MACE-MPA-0 (machine-learned potential) gives ZrSc2Ba3O9 (P-3m1, no. 164) (remark: without LO-TO splitting) a highest Γ-point phonon frequency of 654 cm-1.
HSE12 gives GaIrTiSc (P4mm, no. 99) a calculated band gap of 0.00 eV.
SCAN0 predicts that KCN (Pmmn) (+2.25% shear strain between [001] and [100]) has a calculated lowest direct bandgap of 8.200 eV.
GGA-PBEsol gives VPt3 (Fmmm) a DOS near E_F (about ±0.4 eV) of 0.948 states/eV per atom, an electron spin polarization in an energy window around E_F of 17.13 % and a largest local spin magnetic moment μ_spin of 0.517 μ_B. When VPt3 (phase not stated) is measured, the ordered moment is 1 μB (for V, 1.7 K, atomically ordered).
GGA-PBEsol gives V5NbN3 (Cm, no. 8) a compression modulus of 283 GPa.
r²SCAN predicts that VSb4 (C2/c) (remark: doubtful: it relaxed to a cell whose proportions differ from the given one's by over 8%) has a mean atomic volume of 28.9 Å³/atom.
GGA-PBEsol predicts that Ta2Nb2AsBi3 (Pmm2, no. 25) has a mean atomic volume of 21.1 Å³/atom.
r²SCAN predicts that GaNiLa2 (R3m, no. 160) has a mean atomic volume of 24.8 Å³/atom.
r²SCAN predicts that Co4W2NbZrTa4 (Amm2, no. 38) (-0.75% (001) biaxial strain) has a lowest zone-center optical phonon frequency (negative if imaginary) of 83.45 cm-1.
HSE predicts that NiIr5 (P4/mmm, no. 123) (-2% (110) biaxial strain) has a mean atomic volume of 13.1 Å³/atom.
GGA-PBEsol gives Ge5C3 (P-4m2, no. 115) (remark: without LO-TO splitting) a highest Γ-point phonon frequency of 741 cm-1.
r²SCAN predicts that AlHg2KS4 (I222, no. 23) (pressurized to 0.5 GPa) has a longest Al bond length in the first coordination shell of 2.266 angstrom and a ΔV/V_0 of -2.201 %.
r²SCAN gives AuPdCuSn (I-4m2) a mean atomic volume of 16.3 Å³/atom.
HSE06+D3 predicts that Hf3Se3S2Te (P1) has a calculated band gap of 1.07 eV.
r²SCAN predicts that D03 GaFe3 (remark: without LO-TO splitting) has a highest Γ-point phonon frequency of 290 cm-1.
HSE gives AlMoN2 (I41/amd, no. 141) a mean atomic volume of 9.1 Å³/atom.
r²SCAN predicts that InY3 (P4/mmm, no. 123) has a formation energy per atom of -0.31 eV per atom.
PET-MAD-S 1.6 (machine-learned potential) gives RbZnBiF6 (P312) (remark: without LO-TO splitting) a highest Γ-point phonon frequency of 430 cm-1.
HSE predicts that AlCuRu2 (Fm-3m, no. 225) has a mean atomic volume of 12.9 Å³/atom.
HSE gives Mg3SiO (Pm-3m, no. 221) a calculated band gap of 0.00 eV.
r²SCAN gives AlGa2N3 (I-4m2, no. 119) (pressurized to 7.5 GPa) a ΔV/V_0 of -3.395 %.
HSE gives dhcp Pd (P63/mmc) (+1.6% uniaxial strain along [11-20], other dimensions held) (remark: without LO-TO splitting) a highest Γ-point phonon frequency of 217 cm-1.
DFT-LDA predicts that ordered PbSe1.25S0.75 (Cm, no. 8) has a mean atomic volume of 25.7 Å³/atom.
HSE predicts that InSc2LaN4 (P4/mmm, no. 123) has a calculated band gap of 0.00 eV.